Computed values

Au₆Ag in P4/mmm, No. 123 by DFT (PBEsol) → theoretical bandgap energy 0.00 eV
AlBN2 in Cm by DFT-LDA → theoretical bandgap energy 2.87 eV
PtAuAgZn in P4mm by vdW-DF3-opt2 → theoretical bandgap energy 0.00 eV
Na₈SF₆ in R-3, No. 148 by B3LYP+SOC → theoretical bandgap energy 4.31 eV
La₂O₃ in Pnma, No. 62 by WC → theoretical bandgap energy 2.36 eV; vs lab value: La2O3 (P-3m1): band gap 6.0 eV (indirect, approximate)
KLiTa2O6 in Pmm2 by HSE06 hybrid DFT → theoretical bandgap energy 3.63 eV
Y₃Pt₂Zn in P4/mmm, No. 123, in the unit cell of Y₃Co₂Zn by HSE06 hybrid DFT → theoretical bandgap energy 0.00 eV
Ti₄S₅O in C2, No. 5 by PBEsol+DMFT → theoretical bandgap energy 0.00 eV
TiSiC₂ in Pmn2₁, No. 31 by DFT (PBEsol) → theoretical bandgap energy 1.00 eV
AlGaSb₂O₈ in P2, No. 3, (001) plane strained biaxially by -0.5% by HSE06 hybrid DFT → theoretical bandgap energy 3.75 eV
Ag₂MnPbTe₄ in I-42m, No. 121, in the unit cell of Ag₂HgPbTe₄ by DFT (PBEsol) → theoretical bandgap energy 0.00 eV
TaMoN₂ in Pmn2₁, No. 31 by DFT (PBEsol) → theoretical bandgap energy 0.00 eV
AlZn₃ in R-3m, No. 166 by vdW-DF-cx → theoretical bandgap energy 0.00 eV
ZrCr₂SiC₄ in P3m1, No. 156 by HSE06 hybrid DFT → theoretical bandgap energy 0.00 eV
SbSeCl in C2/m, No. 12 by HSE03 → theoretical bandgap energy 1.27 eV
SrCu₂O₃ in Cmmm, No. 65 by vdW-DF-C09 → theoretical bandgap energy 0.00 eV